Calculated properties

At the r2SCAN with HSE06 band edges level, the arsenic interstitial (As$_\text{i}$) in tetragonal germanium dioxide (remark: a lower state may be missing; the guest may have taken a host atom's site; a further charge may be stable) shows a q$_{max}$ (stable charge states) of 5 e. According to DD-RSH-CAM, Sn on Pb's site in Pb2ZrTiO6 in R3m (on the 3a site with 9 O neighbours at a mean 2.77 Å) has a q$_{max}$ (stable charge states) of 2 e and a minimum stable charge q$_{min}$ of 0.00 e. According to HSE06, interstitial Cl in AlSb in F-43m (remark: a lower state may be missing; this method missed its lab check) has a q$_{max}$ (stable charge states) of 1 e and a minimum stable charge q$_{min}$ of -1 e. At the DD-RSH-CAM level, the carbon interstitial (C$_\text{i}$) in β-gallium oxide in No. 12 (remark: a further charge may be stable; a lower state may be missing; this method missed its lab check) shows a q$_{max}$ (stable charge states) of 4 e and a minimum stable charge q$_{min}$ of 0.00 e. According to HSE06, the copper interstitial (Cu$_\text{i}$) in hexagonal lanthanum oxide (remark: a further charge may be stable; a lower state may be missing; this method missed its lab check) has a q$_{max}$ (stable charge states) of 3 e and a minimum stable charge q$_{min}$ of -1 e. According to r2SCAN with HSE06 band edges, the hydrogen interstitial (H$_\text{i}$) in monoclinic zirconia in No. 14 (remark: a lower state may be missing) has a q$_{max}$ (stable charge states) of 1 e and a minimum stable charge q$_{min}$ of -1 e. According to DD-RSH-CAM, a boron-for-oxygen substitution (B$_\text{O}$) in polar orthorhombic hafnium oxide in No. 29 (on the 4a site with 3 Hf + 1 O neighbours at a mean 2.21 Å) has a q$_{max}$ (stable charge states) of 5 e and a minimum stable charge q$_{min}$ of -3 e. At the r2SCAN with HSE06 band edges level, Si on Ga's site in zinc-blende GaP in F-43m (remark: this method missed its lab check) shows a q$_{max}$ (stable charge states) of 1 e and a minimum stable charge q$_{min}$ of 0.00 e. According to dielectric-dependent range-separated hybrid r2SCAN, C_Se point defect in unsupported puckered 2D GeSe (remark: a charge is only barely stable) has an upper end of the range of stable charges of 1 e and a most negative thermodynamically stable charge of -2 e. According to DD-RSH-CAM, the tantalum interstitial (Ta$_\text{i}$) in sphalerite zinc selenide (remark: a lower state may be missing; a further charge may be stable; this method missed its lab check) has a q$_{max}$ (stable charge states) of 3 e and a minimum stable charge q$_{min}$ of 0.00 e. According to HSE06, a tungsten-for-indium substitution (W$_\text{In}$) in ordered In$_{0.125}$Al$_{0.875}$N in No. 8 (an ordered alloy) has a q$_{max}$ (stable charge states) of 3 e and a minimum stable charge q$_{min}$ of -1 e. According to r2SCAN+rVV10 with HSE06 band edges, Sn on Pb's site in galena (PbS) in Fm-3m (remark: a charge may not be stable; this method missed its lab check) has a q$_{max}$ (stable charge states) of 2 e and a minimum stable charge q$_{min}$ of 0.00 e. According to DD-RSH-CAM, the chromium interstitial (Cr$_\text{i}$) in sinoite (disilicon dinitride oxide) (remark: a lower state may be missing; a charge may not be stable; the carriers may be the host's own; this method missed its lab check) has a q$_{max}$ (stable charge states) of 3 e. According to DD-RSH-CAM, the chromium interstitial (Cr$_\text{i}$) in diamond (carbon) (remark: a lower state may be missing; this method missed its lab check) has a q$_{max}$ (stable charge states) of 2 e. According to DD-RSH-CAM, interstitial W in wurtzite CdS in P63mc (remark: a lower state may be missing; a further charge may be stable; this method missed its lab check) has a q$_{max}$ (stable charge states) of 3 e and a minimum stable charge q$_{min}$ of 0.00 e. According to r2SCAN with HSE06 band edges, the nickel interstitial (Ni$_\text{i}$) in YAl$_{3}$N$_{4}$ in No. 8 (an ordered alloy) (remark: a lower state may be missing; a further charge may be stable; the carriers may be the host's own; a charge may not be stable) has a q$_{max}$ (stable charge states) of 3 e. According to HSE06, Sb on Si's site in FeSi-type RuSi in P213 (remark: a further charge may be stable; this method missed its lab check) has a q$_{max}$ (stable charge states) of 1 e and a minimum stable charge q$_{min}$ of 0.00 e. According to HSE06, a scandium-for-carbon substitution (Sc$_\text{C}$) in 4H-silicon carbide (on the 2b site with 4 Si neighbours at a mean 1.88 Å) (remark: a lower state may be missing; a further charge may be stable; not checked against measurements) has a q$_{max}$ (stable charge states) of 3 e and a minimum stable charge q$_{min}$ of -1 e. At the DD-RSH-CAM level, Li on Ca's site in CaF2 in Fm-3m (remark: the carriers may be the host's own; a charge may not be stable; a further charge may be stable; this method missed its lab check) shows a q$_{max}$ (stable charge states) of 1 e. At the HSE06 level, a silicon-for-oxygen substitution (Si$_\text{O}$) in ordered Hf$_{0.5}$Zr$_{0.5}$O$_{2}$ in No. 65 (on the 4g site with 1 Hf + 2 Zr neighbours at a mean 2.10 Å) (remark: a further charge may be stable) shows a q$_{max}$ (stable charge states) of 6 e and a minimum stable charge q$_{min}$ of -4 e. At the HSE06 level, a germanium-for-molybdenum substitution (Ge$_\text{Mo}$) in 2H-molybdenum disulfide shows a q$_{max}$ (stable charge states) of 0.00 e and a minimum stable charge q$_{min}$ of -2 e. According to r2SCAN+rVV10 with HSE06 band edges, Na on As's site in As2Se3 in C2/m (on the 4i site with 3 Se neighbours at a mean 2.47 Å) (remark: a further charge may be stable; this method missed its lab check) has a q$_{max}$ (stable charge states) of 0.00 e and a minimum stable charge q$_{min}$ of -2 e. At the r2SCAN with HSE06 band edges level, a carbon-for-silicon substitution (C$_\text{Si}$) in α-quartz silica shows a q$_{max}$ (stable charge states) of 1 e and a minimum stable charge q$_{min}$ of -2 e. At the r2SCAN with HSE06 band edges level, a zinc-for-silicon substitution (Zn$_\text{Si}$) in α-silicon nitride in No. 159 (on the 6c site with 4 N neighbours at a mean 1.73 Å) (remark: a further charge may be stable) shows a q$_{max}$ (stable charge states) of 0.00 e and a minimum stable charge q$_{min}$ of -2 e.